hexagonal La₂Ru₂I (space group P6₃/mmc) | r2SCAN+rVV10 | mean atoms-in-molecules (AIM) charge on La 1.46 e | mean atoms-in-molecules (AIM) charge on Ru -1.06 e | mean atoms-in-molecules (AIM) charge on I -0.81 e
monoclinic Cs₃Rb₂NaCl₆ (space group C2/m) | r2SCAN+rVV10 | mean atoms-in-molecules (AIM) charge on Cs 0.85 e | mean atoms-in-molecules (AIM) charge on Rb 0.85 e | mean atoms-in-molecules (AIM) charge on Na 0.90 e | mean atoms-in-molecules (AIM) charge on Cl -0.86 e
triclinic Ce₂AuP₂O (space group P1̄) | r2SCAN | mean atoms-in-molecules (AIM) charge on Ce 1.83 e | mean atoms-in-molecules (AIM) charge on Au -0.52 e | mean atoms-in-molecules (AIM) charge on P -0.91 e | mean atoms-in-molecules (AIM) charge on O -1.33 e
trigonal Ti₂Rh₃Al (space group P3̄m1) | r2SCAN | mean atoms-in-molecules (AIM) charge on Ti 1.48 e | mean atoms-in-molecules (AIM) charge on Rh -1.61 e | mean atoms-in-molecules (AIM) charge on Al 1.87 e
Pd12Cu6Se (space group R-3) | r2SCAN | mean atoms-in-molecules (AIM) charge on Pd -0.12 e | mean atoms-in-molecules (AIM) charge on Cu 0.26 e | mean atoms-in-molecules (AIM) charge on Se -0.09 e
LaOs2Al2B (space group P4/mmm) | r2SCAN | mean atoms-in-molecules (AIM) charge on La 1.50 e | mean atoms-in-molecules (AIM) charge on Os -1.76 e | mean atoms-in-molecules (AIM) charge on Al 1.20 e | mean atoms-in-molecules (AIM) charge on B -0.37 e
VRu3Ir (space group P21/m) | r2SCAN | mean atoms-in-molecules (AIM) charge on V 1.11 e | mean atoms-in-molecules (AIM) charge on Ru -0.16 e | mean atoms-in-molecules (AIM) charge on Ir -0.64 e
Sc2CuAg (space group P4/mmm) | r2SCAN | mean atoms-in-molecules (AIM) charge on Sc 1.52 e | mean atoms-in-molecules (AIM) charge on Cu -1.43 e | mean atoms-in-molecules (AIM) charge on Ag -1.62 e
Sr2CuRuO6 (space group I4/m) | r2SCAN+U | mean atoms-in-molecules (AIM) charge on Sr 1.64 e | mean atoms-in-molecules (AIM) charge on Cu 1.27 e | mean atoms-in-molecules (AIM) charge on Ru 2.21 e | mean atoms-in-molecules (AIM) charge on O -1.13 e
trigonal RbAgAl₂I₈ (space group P3̄) | r2SCAN+rVV10 | mean atoms-in-molecules (AIM) charge on Rb 0.88 e | mean atoms-in-molecules (AIM) charge on Ag 0.42 e | mean atoms-in-molecules (AIM) charge on Al 2.18 e | mean atoms-in-molecules (AIM) charge on I -0.71 e
rhombohedral BaPtSn₂ (space group R3̄m) | r2SCAN | mean atoms-in-molecules (AIM) charge on Ba 1.24 e | mean atoms-in-molecules (AIM) charge on Pt -1.31 e | mean atoms-in-molecules (AIM) charge on Sn 0.03 e
cubic Sc₂RhZn (space group Fm3̄m) | r2SCAN | mean atoms-in-molecules (AIM) charge on Sc 1.53 e | mean atoms-in-molecules (AIM) charge on Rh -2.08 e | mean atoms-in-molecules (AIM) charge on Zn -0.97 e
tetragonal Sr₂Pt₃AuSi₄ (space group P4̄m2) | r2SCAN | mean atoms-in-molecules (AIM) charge on Sr 1.40 e | mean atoms-in-molecules (AIM) charge on Pt -1.56 e | mean atoms-in-molecules (AIM) charge on Au -0.88 e | mean atoms-in-molecules (AIM) charge on Si 0.69 e
triclinic Fe₄Ni₇Pd (space group P1̄) | r2SCAN | mean atoms-in-molecules (AIM) charge on Fe 0.39 e | mean atoms-in-molecules (AIM) charge on Ni -0.16 e | mean atoms-in-molecules (AIM) charge on Pd -0.48 e
Ba2Pd6AgGe (space group C2/m) | r2SCAN | mean atoms-in-molecules (AIM) charge on Ba 1.32 e | mean atoms-in-molecules (AIM) charge on Pd -0.45 e | mean atoms-in-molecules (AIM) charge on Ag -0.24 e | mean atoms-in-molecules (AIM) charge on Ge 0.31 e
rhombohedral ZrAs (space group R3m) | r2SCAN | mean atoms-in-molecules (AIM) charge on Zr 1.61 e | mean atoms-in-molecules (AIM) charge on As -1.61 e